Computed values

Compound	Symmetry	Functional	Hill-averaged shear modulus G$_{H}$ [GPa]	VRH-averaged elastic modulus E [GPa]	C11 [GPa]	C12 [GPa]	C13 [GPa]	C33 [GPa]
ordered CdS$_{0.4}$Te$_{0.6}$	R3m, no. 160	PET-OMat-S (machine-learned potential)	13.89	37.30	62.10	29.41	25.80	69.30